Computed values

| Compound | Symmetry | System | Functional | Remark | Result |
|---|---|---|---|---|---|
| germanium | P63/mmc, no. 194 | hexagonal-diamond structure, in tension along [10-10], other stresses relaxed | PBEsol | - | σ_true at 1% tensile strain 1.23 GPa; σ_true at 2.5% tensile strain 3.02 GPa; σ_true at 5% tensile strain 5.76 GPa; σ_true at 7.5% tensile strain 8.10 GPa; σ_true at 10% tensile strain 9.82 GPa; σ_true at 12.5% tensile strain 11.1 GPa |
| niobium trialuminide | I4/mmm, no. 139 | D0₂₂-type, tensile strain along [111] with all other stress components relaxed | PBEsol | past the first instability in r2SCAN | σ_true at 15% tensile strain 21.8 GPa; σ_true at 17.5% tensile strain 22.3 GPa; σ_true at 20% tensile strain 22.5 GPa; σ_true at 22.5% tensile strain 22.5 GPa; σ_true at 25% tensile strain 22.4 GPa; σ_true at 27.5% tensile strain 22.1 GPa |
| SiC | P63mc | wurtzite structure, in tension along [10-10], other stresses relaxed | PBEsol | - | σ_true at 1% tensile strain 4.69 GPa; σ_true at 2.5% tensile strain 11.5 GPa; σ_true at 5% tensile strain 22.2 GPa; σ_true at 7.5% tensile strain 31.8 GPa; σ_true at 10% tensile strain 40.1 GPa; σ_true at 12.5% tensile strain 46.9 GPa |
| titanium aluminide | P4/mmm, no. 123 | L1₀, uniaxial strain perpendicular to (001), in-plane lattice clamped | r2SCAN | run without spin, though a magnetic state lies lower at the highest stress; past the first instability in r2SCAN | σ_true at 42% tensile strain 28.3 GPa |
| ruthenium | P63/mmc, no. 194 | ordered alloy with Pb substituting for 1 of 16 Ru atoms, electrically neutral P-6m2 cell of Ru15Pb, tensile test along [0001], fully relaxed apart from the imposed strain | RPBE | - | σ_true at 12.5% tensile strain 25.4 GPa; σ_true at 15% tensile strain 25.2 GPa; σ_true at 17.5% tensile strain 24.1 GPa |
| molybdenum | Im-3m, no. 229 | ordered alloy with Zn substituting for 1 of 16 Mo atoms, Mo15Zn (Pm-3m), neutral cell, [100] uniaxial tension with lateral and shear stresses relaxed | r2SCAN | - | σ_true at 1% tensile strain 3.36 GPa; σ_true at 2.5% tensile strain 8.03 GPa; σ_true at 5% tensile strain 14.7 GPa; σ_true at 7.5% tensile strain 20.0 GPa; σ_true at 10% tensile strain 23.9 GPa; σ_true at 12.5% tensile strain 25.4 GPa |
| molybdenum disilicide | P6222, no. 180 | C40 structure, uniaxial tension along [0001], all other stress components relaxed | RPBE | treated as a metal, though r2SCAN gives it a small gap; past the first instability in r2SCAN | σ_true at 15% tensile strain 28.0 GPa; σ_true at 17.5% tensile strain 30.0 GPa; σ_true at 20% tensile strain 31.6 GPa; σ_true at 22.5% tensile strain 32.7 GPa; σ_true at 25% tensile strain 33.3 GPa; σ_true at 27.5% tensile strain 33.4 GPa |
| scandium trialuminide | Pm-3m, no. 221 | L1₂ structure, uniaxial deformation normal to (100) with the transverse lattice parameters held fixed | r2SCAN | past the first instability in r2SCAN | σ_true at 15% tensile strain 16.6 GPa; σ_true at 18% tensile strain 17.4 GPa; σ_true at 21% tensile strain 18.1 GPa; σ_true at 24% tensile strain 18.7 GPa; σ_true at 27% tensile strain 19.1 GPa; σ_true at 30% tensile strain 19.2 GPa |